Computed values

NiPd3Cu4 (Immm) / r²SCAN / electrons per atom (filled shells, Ni 3d) 8.8 / band centre from the Fermi level (filled shells, Ni 3d) -1.60 eV / electrons per atom (filled shells, Pd 4d) 9.4 / band centre from the Fermi level (filled shells, Pd 4d) -2.85 eV / electrons per atom (filled shells, Cu 3d) 9.8 / band centre from the Fermi level (filled shells, Cu 3d) -2.52 eV
Ra3In2UO9 (P-3m1) / r²SCAN / electrons per atom (filled shells, U 5f) 2.5 / band centre from the valence band top (filled shells, U 5f) -2.39 eV / electrons per atom (filled shells, O 2p) 4.9 / band centre from the valence band top (filled shells, O 2p) -1.96 eV